Nb2WReSe8 (space group Pmm2), Bi substituting for Re, 1 in 4 by rVV10 → substitutional energy 0.61 eV
Sn6B3O9BrCl2 (space group R3, No. 146) by LAK → E_form -1.85 eV atom⁻¹
ScAgSe2 (space group P212121, No. 19) by HISS → computed bandgap energy 2.11 eV
Ga2AlBAs4 (space group Cm, No. 8) by r2SCAN+rVV10 → me* 0.28 m₀
ScPtAgZn, (110) film, ≈9 Å thick, Ag → Au substitution at the outermost Ag sites by HSE06 (remark: doubtful) → density of states N(E) averaged over approximately EF ± 0.2 eV 0.358 states/eV per atom
SrCu7O12 (space group Im-3, No. 204), neutral vacancy on the Cu sublattice (VCu) (4-fold site), 40-atom simulation cell, with respect to the elemental phases by r2SCAN+D3(BJ) → formation energy E_f 5.97 eV
W2SeTe3 (space group P21/m, No. 11), sheet, 2L by LDA → IP 4.77 eV
Ti2Cu3Al (space group P63/mmc, No. 194) by PBEsol → K0 143 GPa
Ti3In (space group Fm-3m, No. 225) by PBEsol+DMFT → maximum long-time d-shell magnetic moment in the paramagnetic phase 1.051 μ_B, largest unscreened (instantaneous) d-shell local moment 1.880 μ_B
Hf2NiCu3Ga2 (space group P3m1, No. 156), (11-20) facet, d_slab = 8.2 Å by PBEsol → density of states N(E) averaged over approximately EF ± 0.2 eV 0.746 states/eV per atom
RhCu2Al4 (space group Cmmm, No. 65), Ag on the Cu site (AgCu), 1/8 substitution by r²SCAN → density of states N(E) averaged over approximately EF ± 0.4 eV 0.218 states/eV per atom
Cs2SnHgBr6 (space group R-3), (11-20) surface, 12.0 Å film by mBEEF → IP 5.96 eV
TaSSe, sheet by PBEsol (remark: doubtful) → vacuum work function 5.74 eV
NiBiSe (space group P213, No. 198), (001) facet, d_slab = 6.1 Å by HSE06 → IP 4.84 eV
3R-tungsten(IV) sulfide (space group R3m, No. 160), sheet, 2L by HSE06+D3(BJ) → computed minimum vertical band gap 2.270 eV [expt.: bulk WS2 (3R, R3m): smallest direct gap = 2.06 eV (77 K, A exciton transition energy, exciton binding not added)]
Ru3B (space group Cmcm, No. 63), (110) facet, d_slab = 8.0 Å by HSE06 (remark: doubtful: it includes the strain energy of another functional's geometry) → specific surface energy 3.68 J/m^2
CoRh3Te4Br4 (space group R3m, No. 160) by HSE06 → me* 0.51 m₀
Y3In3ZrTe8 (space group R-3m, No. 166), neutral Zr antisite on the In site (ZrIn), 30-atom simulation cell, with respect to the elemental phases by r²SCAN → formation energy E_f 0.81 eV
Pb3SnSe4 (space group C2/m, No. 12), (010) facet, d_slab = 6.4 Å by LDA → vacuum work function 4.20 eV
Hf3TiTe8 (space group R-3m, No. 166), sheet, 2L by r2SCAN+D3(BJ) → average nearest-neighbour interatomic distance 2.835 Å, out-of-plane distance between the outermost atoms 10.49 Å, avg. interlayer spacing 6.947 Å
Ni3CuAl2 (space group P4/mmm), neutral Ni vacancy (next to 8 Al and 6 Ni), 24-atom cell by BLYP (remark: doubtful: the average over energy may be far from the value at the Fermi level itself, and can even change the other way) → density of states N(E) averaged over approximately EF ± 0.4 eV 0.452 states/eV per atom
Ru6IrAg (space group P4/mmm, No. 123), neutral vacancy on the Ag sublattice (VAg), 32-atom supercell by vdW-DF-cx → density of states N(E) averaged over approximately EF ± 0.4 eV 1.278 states/eV per atom
SrAu2Al2 (space group P4/nmm, No. 129), (100) facet, d_slab = 8.9 Å by PBEsol → density of states N(E) averaged over approximately EF ± 0.2 eV 0.499 states/eV per atom
HfAuAg (space group P4/nmm, No. 129), (100) facet, d_slab = 6.9 Å by PBEsol → specific surface energy 1.78 J/m^2
Li2ReBr6 (space group P-31m, No. 162), sheet, 2L by HSE06 (remark: not the ground state) → electron affinity 4.72 eV
BaVNiAs2 (space group I-4m2, No. 119) by SOGGA → density of states N(E) averaged over approximately EF ± 0.4 eV 0.584 states/eV per atom, spin polarization near the Fermi level 40.63 %, maximum local spin moment 1.159 μ_B
In3BN4 (space group P-43m), neutral B vacancy, 64-atom cell, from the pure elements by r²SCAN → formation energy E_f 6.27 eV
MgLuScB6 (space group P-6m2, No. 187) by r²SCAN → V/N 10.3 Å3/atom
Cd3SeTe2 (space group Cm, No. 8), Sb on the Te site (SbTe) (site 3 of 4), 1/12 substitution by r2SCAN+D3(BJ)-ATM → substitutional energy 1.84 eV
TiZn3 (space group P63/mmc, No. 194), (0001) facet, d_slab = 6.4 Å by HSE06 (remark: doubtful: it includes the strain energy of another functional's geometry) → specific surface energy 1.52 J/m^2
Nb2ZnAl3 (space group P63/mmc, No. 194), Li on the Zn site (LiZn), 1/6 substitution by HSE06 → density of states N(E) averaged over approximately EF ± 0.4 eV 0.287 states/eV per atom
Ti2TaMo3 (space group P4mm) by PBEsol (remark: without LO-TO splitting) → top zone-centre optical mode 270 cm-1